We ran PBEsol ΔSCF on r2SCAN geometries on Cl on S's site next to Mo on W's site in 2H-WS2 in P63/mmc (2H polytype, at the measured lattice, charge +1, atom: Mo with 5 S at 2.39 to 2.40 Å and 1 Cl at 2.46 Å, part of the defect) (remark: such values missed their lab check, which had only other elements) and found that its Mo 3d BE shift referenced to the molybdenum-on-tungsten defect with charge 0 is 0.62 eV.